Computed values

PBEsol gives MgCdZn4Se2Te4 in C222 (remark: doubtful) an average ε∞ of 8.022 and a directionally averaged long-wavelength refractive index of 2.832.
r2SCAN gives Ti₆CoCuRh₄ in I4/mmm (remark: doubtful: two programs disagree under PBEsol) a maximum spin magnetic moment on a single atom of 1.632 μ_B.